Computed values

crystal, system, functional, remark, result
amorphous In-Ga-Zn oxide (In:Ga:Zn = 1:3:6), "Zn atom (neighbours O at 1.92, 2.00 and 2.45 Å; H at 1.61 Å; nearest metal Zn at 2.75 Å; 1.61 Å from the defect) at an O vacancy with one H 2.5 Å away (charge -1; as H on metal; the missing O was bonded to 1 Ga and 2 Zn; the metals nearest to the vacant site are Zn at 1.3 Å, Ga at 1.7 Å, Ga at 2.8 Å, Zn at 2.9 Å and Zn at 3.4 Å)", r²SCAN ΔSCF, "not checked against measurements; a learned potential made the glass; metals trap two of the electrons, and in HSE06 such forms are almost never as stable as charge +1; without the cell's charged background, about 0.2 eV higher per unit of positive charge", Zn 2p XPS binding energy shift vs. the mean over Zn atoms in the defect-free film 0.41 eV
CuAu-type In0.5Ga0.5As, "complex of a substitutional zinc impurity at the gallium site and a vacancy on the arsenic sublattice, In and Ga in alternate (001) planes (the real alloy is mostly random), charge 0, atom: Zn with 3 As at 2.39 to 2.40 Å, part of the defect", r²SCAN ΔSCF, "such values missed their lab check, which had only other elements; one k-point can split like atoms by about 0.3 eV", "ΔE_B(Zn 2p) relative to Zn_Ga (q = -1) 0.70 eV; initial-state term of ΔE_B(Zn 2p) (reference: Zn on the Ga site, defect charge -1) 0.61 eV; final-state contribution to the Zn 2p core-level shift relative to Zn on the Ga site in charge state -1 0.09 eV"
amorphous In-Zn-O with In:Zn = 1:3, "Zn atom (neighbours O at 1.91, 2.00, 2.07 and 2.41 Å; H at 1.65 Å; nearest metal Zn at 2.86 Å; 1.65 Å from the defect) at an O vacancy with one H 3.7 Å away (charge -1; as H on metal; the missing O was bonded to 4 Zn; the metals nearest to the vacant site are Zn at 1.3 Å, Zn at 1.7 Å, Zn at 1.7 Å, Zn at 2.8 Å and In at 3.3 Å)", r²SCAN ΔSCF, "not checked against measurements; a learned potential made the glass; it may ionize in a larger cell; metals trap two of the electrons, and in HSE06 such forms are almost never as stable as charge +1; includes a lasting rearrangement of the glass; without the cell's charged background, about 0.2 eV higher per unit of positive charge", Zn 2p XPS binding energy shift vs. the mean over Zn atoms in the defect-free film -0.25 eV
amorphous oxide with a metal composition of In:Ga:Zn = 5:1:6, "Zn atom (with a share of the trapped electrons; neighbours O at 1.97, 1.98 and 2.06 Å; nearest metal In at 2.60 Å; 1.74 Å from the defect) at an O vacancy (charge 0; the missing O was bonded to 1 In and 2 Zn; nearest metals In at 1.3 Å, Zn at 1.7 Å, Zn at 2.7 Å, Zn at 2.8 Å and Zn at 3.2 Å)", r²SCAN ΔSCF, not checked against measurements; a learned potential made the glass; includes a lasting rearrangement of the glass, Zn 2p XPS binding energy shift vs. the mean over Zn atoms in the defect-free film 0.15 eV
amorphous oxide with a metal composition of In:Ga:Zn = 1:1:4, "Zn atom (with a share of the trapped electrons; neighbours O at 1.99, 1.99 and 2.10 Å; nearest metal In at 2.63 Å; 2.35 Å from the defect) at interstitial H (charge -1; as a hydroxyl; nearest metals Zn at 2.3 Å, Zn at 2.7 Å, Zn at 2.7 Å, Ga at 2.8 Å and In at 2.8 Å)", r²SCAN ΔSCF, "not checked against measurements; a learned potential made the glass; metals trap two of the electrons, and in HSE06 such forms are almost never as stable as charge +1; includes a lasting rearrangement of the glass; without the cell's charged background, about 0.2 eV higher per unit of positive charge", Zn 2p XPS binding energy shift vs. the mean over Zn atoms in the defect-free film 0.36 eV
amorphous oxide with a metal composition of In:Ga:Zn = 2:1:3, "Zn atom (with a share of the trapped electrons; neighbours O at 1.92, 2.03 and 2.11 Å; nearest metal In at 2.49 Å; 4.28 Å from the defect) at interstitial H (charge -1; as a hydroxyl; nearest metals In at 2.3 Å, In at 2.5 Å, Zn at 2.5 Å, Zn at 2.6 Å and Zn at 2.7 Å)", HSE06 ΔSCF on r²SCAN geometries, "not checked against measurements; a learned potential made the glass; metals trap two of the electrons, and in HSE06 such forms are almost never as stable as charge +1; without the cell's charged background, about 0.2 eV higher per unit of positive charge", Zn 2p XPS binding energy shift vs. the mean over Zn atoms in the defect-free film -0.05 eV
bilayer of a-HfO2 on top of a-InGaZn4O7, Zn atom (bonded to 4 O at 1.86 to 2.18 Å; 2.7 Å from the defect's centre; 2.6 Å into the amorphous InGaZn4O7 from the interface) at an O vacancy (charge +2; 2.7 Å into the amorphous InGaZn4O7 from the interface) in a stack, r²SCAN ΔSCF on HSE06 geometries, atoms' shifts narrowly missed their lab check; one small model of the interface; includes a wider rearrangement of the stack, Zn 2p CLS vs. the same atom with the defect absent 0.59 eV
a-InGaZnO4 cooled at a rate of 3 × 10¹² K/s, metal atom (of those within 4 Å) whose 1s level changes most at an O vacancy (charge +2), r²SCAN ΔSCF, "not checked against measurements; a learned potential made the glass; without the cell's charged background, about 0.2 eV higher per unit of positive charge; some sites include a lasting rearrangement of the glass", "Zn 2p XPS binding-energy shift from the element's average in the defect-free film (mean over 12 Zn-occupied sites) 0.69 eV; lowest Zn 2p chemical shift from the mean zinc binding energy in the defect-free film (12 sites where the atom is zinc) 0.22 eV; highest Zn 2p core-level shift among 12 Zn sites, relative to the mean Zn 2p binding energy of the defect-free film 1.18 eV; avg. ΔBE(Zn 2p) (8 sites bonded to 4 O, vs. mean Zn BE of the defect-free film) 0.53 eV"
amorphous In-Ga-Zn oxide (In:Ga:Zn = 3:2:1), "Zn atom (neighbours O at 1.94, 1.94, 1.99 and 2.12 Å; nearest metal Ga at 3.03 Å), defect-free, quenched sample 3", HSE06 ΔSCF on r²SCAN geometries, not checked against measurements; a learned potential made the glass, Zn 2p XPS binding energy shift vs. the mean over Zn atoms in the defect-free film 0.19 eV
amorphous In-Zn-O with In:Zn = 1:2, "Zn atom (with a share of the trapped electrons; neighbours O at 1.99, 2.03 and 2.13 Å; nearest metal Zn at 2.67 Å; 1.44 Å from the defect) at an O vacancy (charge 0; the missing O was bonded to 4 Zn; nearest metals Zn at 1.4 Å, Zn at 1.6 Å, Zn at 1.7 Å, Zn at 2.3 Å and Zn at 3.1 Å)", LAK ΔSCF on r²SCAN geometries, not checked against measurements; a learned potential made the glass, Zn 2p XPS binding energy shift vs. the mean over Zn atoms in the defect-free film 0.06 eV
amorphous Ga-Zn oxide (Ga:Zn = 1:5), "Zn atom (with a share of the trapped electrons; neighbours O at 2.01, 2.08 and 2.25 Å; nearest metal Zn at 2.52 Å; 2.78 Å from the defect) at interstitial H (charge -1; as a hydroxyl; nearest metals Zn at 2.5 Å, Zn at 2.5 Å, Zn at 2.8 Å, Zn at 2.9 Å and Ga at 3.0 Å)", LAK ΔSCF on r²SCAN geometries, "not checked against measurements; a learned potential made the glass; metals trap two of the electrons, and in HSE06 such forms are almost never as stable as charge +1; includes a lasting rearrangement of the glass; without the cell's charged background, about 0.2 eV higher per unit of positive charge", Zn 2p XPS binding energy shift vs. the mean over Zn atoms in the defect-free film 0.64 eV
monoclinic gallium oxide, "complex of a substitutional aluminum impurity at the gallium site and a substitutional zinc impurity at the gallium site, charge -1, on the Ga site with 6 O at 1.94 to 2.07 Å, atom: Zn with 6 O at 1.99 to 2.23 Å, part of the defect", HSE06 ΔSCF on r²SCAN geometries, "such values missed their lab check, which had only other elements", ΔE_B(Zn 2p) relative to Zn_Ga (q = -1) 0.05 eV
amorphous oxide with a metal composition of In:Ga:Zn = 1:1:2, "Zn atom (neighbours O at 1.90, 1.95 and 2.08 Å; H at 1.61 Å; nearest metal In at 3.21 Å; 1.61 Å from the defect) at interstitial H (charge -1; as H on metal; nearest metals Zn at 1.6 Å, Ga at 1.8 Å, Zn at 2.9 Å, Ga at 3.0 Å and Ga at 3.3 Å)", HSE06 ΔSCF on r²SCAN geometries, "not checked against measurements; a learned potential made the glass; usually not the lowest form at this charge; includes a lasting rearrangement of the glass; without the cell's charged background, about 0.2 eV higher per unit of positive charge", Zn 2p XPS binding energy shift vs. the mean over Zn atoms in the defect-free film -0.59 eV
amorphous In-Ga-Zn oxide (In:Ga:Zn = 4:1:1), nearest metal to an H on metal at interstitial H (charge -1), r²SCAN ΔSCF, "not checked against measurements; a learned potential made the glass; without the cell's charged background, about 0.2 eV higher per unit of positive charge; some sites include a lasting rearrangement of the glass; most sites probably have a lower form", "Zn 2p XPS binding-energy shift from the element's average in the defect-free film (mean over 10 Zn-occupied sites) 0.03 eV; lowest Zn 2p chemical shift from the mean zinc binding energy in the defect-free film (10 sites where the atom is zinc) -0.26 eV; highest Zn 2p core-level shift among 10 Zn sites, relative to the mean Zn 2p binding energy of the defect-free film 0.35 eV; Zn 2p XPS binding energy shift from the zinc average of the defect-free film, mean of the 7 sites coordinated to 3 O and 1 H -0.04 eV; Zn 2p XPS binding energy shift from the zinc average of the defect-free film, mean of the 3 sites coordinated to 4 O and 1 H 0.18 eV"
amorphous oxide with a metal composition of In:Ga:Zn = 2:1:2, "Zn atom (neighbours O at 1.90, 1.97 and 1.99 Å; H at 1.84 Å; nearest metal In at 2.97 Å; 1.84 Å from the defect) at an O vacancy holding two H (charge +2; as one H on metal and a hydroxyl; the missing O was bonded to 3 In and 1 Zn; nearest metals Zn at 1.9 Å, In at 2.1 Å, In at 2.2 Å, Ga at 3.7 Å and In at 3.8 Å)", HSE06 ΔSCF on r²SCAN geometries, "not checked against measurements; a learned potential made the glass; without the cell's charged background, about 0.2 eV higher per unit of positive charge", Zn 2p XPS binding energy shift vs. the mean over Zn atoms in the defect-free film 0.73 eV
zinc-blende ZnS, "complex of a vacancy on the sulfur sublattice and hydrogen at an interstitial site, charge +1, atom: Zn with 1 H at 1.79 Å and 3 S at 2.33 to 2.39 Å, 1.8 Å from the defect", HSE06 ΔSCF on r²SCAN geometries, "such values missed their lab check, which had only other elements", Zn 2p binding energy shift with respect to the pristine bulk 0.60 eV